Computed values

| formula | space group | functional | result |
|---|---|---|---|
| Rb2LiBiF6 | Fm-3m | r2SCAN + spin-orbit coupling | SOC-induced valence-band spin splitting 0.00 meV; valence-band linear Rashba/Dresselhaus spin-splitting coefficient 0.00 eV Å; CB spin splitting 0.00 meV; conduction-band spin-splitting coefficient α 0.00 eV Å |
| C18H26F12HgN2P2S2 | P-1 | r2SCAN + spin-orbit coupling | SOC-induced valence-band spin splitting 0.00 meV; valence-band linear Rashba/Dresselhaus spin-splitting coefficient 0.00 eV Å; CB spin splitting 0.00 meV; conduction-band spin-splitting coefficient α 0.00 eV Å |
| C14H8Br2O2 | P21212 | r2SCAN + spin-orbit coupling | SOC-induced valence-band spin splitting 0.00 meV; CB spin splitting 0.00 meV |
| monoclinic CsGa2H3P2O10 | P21/c, No. 14 | r2SCAN + spin-orbit coupling | SOC-induced valence-band spin splitting 0.00 meV; valence-band linear Rashba/Dresselhaus spin-splitting coefficient 0.00 eV Å; CB spin splitting 0.00 meV; conduction-band spin-splitting coefficient α 0.00 eV Å |
| tetragonal strontium calcium fluoride SrCa2F6 | I4/mmm, No. 139 | r2SCAN + spin-orbit coupling | SOC-induced valence-band spin splitting 0.00 meV; valence-band linear Rashba/Dresselhaus spin-splitting coefficient 0.00 eV Å; CB spin splitting 0.00 meV; conduction-band spin-splitting coefficient α 0.00 eV Å |
| C15H15FN4O4 | P-1 | r2SCAN + spin-orbit coupling | SOC-induced valence-band spin splitting 0.00 meV; valence-band linear Rashba/Dresselhaus spin-splitting coefficient 0.00 eV Å; CB spin splitting 0.00 meV; conduction-band spin-splitting coefficient α 0.00 eV Å |
| cubic Pa-Cu compound PaCu5 | F-43m, No. 216 | r2SCAN + spin-orbit coupling | SOC-induced valence-band spin splitting 160 meV; CB spin splitting 18 meV |
| ZrW2O8 | P213 | r2SCAN + spin-orbit coupling | SOC-induced valence-band spin splitting 2 meV; CB spin splitting 22 meV |